Calculated properties

bare a-InGaZnO4 surface, surface Zn atom (bonded to 3 O, and to O of the adsorbate; 1.6 Å below the adsorbate-free surface's top heavy atom) beside intact adsorbed MeOH, coverage 0.86 × 10¹⁴ cm⁻² | r²SCAN ΔSCF on r²SCAN+rVV10 geometries (remark: its lab check passed, but had no case like this; one small patch, and a learned potential made the glass) | Zn 2p3/2 core-level shift with respect to the substrate line: 0.33 eV | initial-state part of BE(Zn 2p3/2) − BE(substrate Zn 2p3/2): 0.09 eV | core-hole screening contribution to the Zn 2p3/2 BE shift relative to the substrate signal: 0.24 eV